DFT results

At the r2SCAN level, Y2BiO2 (space group I4/mmm) shows a minimum plasma frequency over polarization directions of 0.27 eV, a ratio of the second-largest to the largest principal plasma energy of 1, a total solar absorptance of a smooth, flat surface of 46 %, a light transmittance τ_v of a layer of thickness 10 nm under daylight illumination of 95 %, a −ε′/ε″ (633 nm) of 0.00 and a 633 nm reflectivity of 65 %.
According to r2SCAN+D4, tetragonal Y₅N₃F₄ (space group I4/mmm, No. 139) has a minimum plasma frequency over polarization directions of 0.97 eV, a ratio of the second-largest to the largest principal plasma energy of 1 and a total solar absorptance of a smooth, flat surface of 51 %.
According to r2SCAN, BaAg6Al4Ge2O12 (space group C2/m) has a minimum plasma frequency over polarization directions of 0.01 eV, a ratio of the second-largest to the largest principal plasma energy of 1, a total solar absorptance of a smooth, flat surface of 52 %, a light transmittance τ_v of a layer of thickness 10 nm under daylight illumination of 98 %, a −ε′/ε″ (633 nm) of 0.00 and a 633 nm reflectivity of 57 %.
At the r2SCAN level, Sc3Zr3TaN8 (space group C2/m) shows a minimum plasma frequency over polarization directions of 4.43 eV, a ratio of the second-largest to the largest principal plasma energy of 0.95, a total solar absorptance of a smooth, flat surface of 56 %, a light transmittance τ_v of a layer of thickness 10 nm under daylight illumination of 84 %, a −ε′/ε″ (633 nm) of 0.00 and a 633 nm reflectivity of 8 %.
According to r2SCAN, orthorhombic Y₅Ge₁₃ (space group Cmme, No. 67) (wavelength: 633, thickness: 10) has a minimum plasma frequency over polarization directions of 1.40 eV, a ratio of the second-largest to the largest principal plasma energy of 0.95, a 633 nm reflectivity of 61 %, a −ε′/ε″ (633 nm) of 0.28, a CIE 1976 lightness (L*) of 81 and an a* (CIE 1976 L*a*b*) of 1.
According to r2SCAN, orthorhombic MgHfZrN₃ (space group Imm2, No. 44) has a minimum plasma frequency over polarization directions of 4.27 eV, a ratio of the second-largest to the largest principal plasma energy of 0.87, a total solar absorptance of a smooth, flat surface of 47 %, a light transmittance τ_v of a layer of thickness 10 nm under daylight illumination of 74 %, a −ε′/ε″ (633 nm) of 0.00 and a 633 nm reflectivity of 37 %.
According to r2SCAN, cubic Mg₂NiGa (space group F4̄3m, No. 216) has a minimum plasma frequency over polarization directions of 6.30 eV, a ratio of the second-largest to the largest principal plasma energy of 1, a total solar absorptance of a smooth, flat surface of 39 %, a light transmittance τ_v of a layer of thickness 10 nm under daylight illumination of 13 %, a −ε′/ε″ (633 nm) of 0.00 and a 633 nm reflectivity of 57 %.
At the r2SCAN level, BaSeF (space group C2/m) shows a minimum plasma frequency over polarization directions of 0.00 eV, a ratio of the second-largest to the largest principal plasma energy of 0.96, a total solar absorptance of a smooth, flat surface of 67 %, a light transmittance τ_v of a layer of thickness 10 nm under daylight illumination of 97 %, a −ε′/ε″ (633 nm) of 0.00 and a 633 nm reflectivity of 5 %.
At the r2SCAN level, tetragonal KMgSbTe (space group P4/nmm, No. 129) shows a minimum plasma frequency over polarization directions of 0.54 eV, a ratio of the second-largest to the largest principal plasma energy of 1, a total solar absorptance of a smooth, flat surface of 40 %, a light transmittance τ_v of a layer of thickness 200 nm under daylight illumination of 2 %, a −ε′/ε″ (555 nm) of 0.46 and a 555 nm reflectivity of 63 %.
According to r2SCAN, tetragonal Mn₅Fe₃Si₁₆ (space group P4/mmm, No. 123) (wavelength: 633, thickness: 10) has a minimum plasma frequency over polarization directions of 2.37 eV, a ratio of the second-largest to the largest principal plasma energy of 0.81, a 633 nm reflectivity of 42 %, a −ε′/ε″ (633 nm) of 0.00, a CIE 1976 lightness (L*) of 71 and an a* (CIE 1976 L*a*b*) of -1.
At the r2SCAN level, rhombohedral Zn₃InGe₄O₁₂ (space group R3, No. 146) shows a minimum plasma frequency over polarization directions of 1.71 eV, a ratio of the second-largest to the largest principal plasma energy of 1, a total solar absorptance of a smooth, flat surface of 78 %, a light transmittance τ_v of a layer of thickness 10 nm under daylight illumination of 95 %, a −ε′/ε″ (633 nm) of 0.00 and a 633 nm reflectivity of 3 %.
According to r2SCAN, monoclinic NaAl₄W₃Re₄O₂₇ (space group P2₁, No. 4) (wavelength: 633, thickness: 10) has a minimum plasma frequency over polarization directions of 0.02 eV, a ratio of the second-largest to the largest principal plasma energy of 0.98, a width of the transparency window above the lowest plasmon of 1.04 eV, a 633 nm reflectivity of 32 %, a −ε′/ε″ (633 nm) of 0.00 and a CIE 1976 lightness (L*) of 28.